Calculated properties

SnB2F8 in I-4, #82 by r2SCAN, calibrated => δIS(¹¹⁹Sn) 4.79 mm/s
SnHg3Te2F6 in P-3m1, #164 by r2SCAN, calibrated => δIS(¹¹⁹Sn) -0.26 mm/s
Sn3RhF3 in R-3c, #167 by r2SCAN+rVV10, calibrated => δIS(¹¹⁹Sn) 2.64 mm/s